Sr3CaCu4O8 (Pmmm), (001) surface, ending in SrO over CuO and CaO, from the bulk band edges / r²SCAN / conduction band minimum below the vacuum level 2.52 eV
tetragonal O₃SrTi, H interstitial migration, +1 charge state / RPA+ on r2SCAN's orbitals (remark: this method missed its lab check) / E_m (3D) 0.44 eV
KLiYF5 (P21/c), Y on Li's site / r2SCAN with HSE06 band edges / ε(2+/+) − E_v 7.22 eV / E_c − ε(2+/+) 2.34 eV / ε(+/0) − E_v 7.95 eV / E_c − ε(+/0) 1.62 eV / ε(0/-) − E_v 8.76 eV / E_c − ε(0/-) 0.80 eV
rutile O₂Ti, pair made of a Mg-on-Ti substitution and an O vacancy / HSE06 (remark: sensitive to the host's soft mode) / E_bind (positive if bound) for (Mg_Ti–V_O)⁰ from Mg_Ti²⁻ + V_O²⁺ 0.29 eV / E_bind (positive if bound) for (Mg_Ti–V_O)⁻ from Mg_Ti²⁻ + V_O⁺ 0.16 eV
wurtzite-stannite CdCu₂S₄Si, (110) surface, CdS termination above CuS, from the bulk band edges / HSE06 / E_vac − E_VBM 5.64 eV
BaC₂N₂S₂ (C2/c), (111̄) surface, S termination above C, from the bulk band edges / HSE06 / E_vac − E_VBM 7.12 eV
AgO₄PdRh (Imma), (110) surface, Ag termination above 2 O, from the bulk band edges / HSE06 / E_vac − E_VBM 5.25 eV
diamond cubic Si, pair made of a substitutional Ga impurity and interstitial C / r²SCAN (remark: the host may rearrange around Ga_Si–C_i(+1)) / ε(+/0) − E_v -0.01 eV